Mg2SiO4 (Fd-3m), Ag_Mg, sublattice concentration 1/16 / PBE+D4 / net spin moment of the cell: 1 μB / largest spin moment on one atom: 0.336 μB